Calculated properties

* Rb2AgRhH6 (space group P-3m1): PET-OMAD-S (machine-learned potential) atomic volume 15.9 Å³ per atom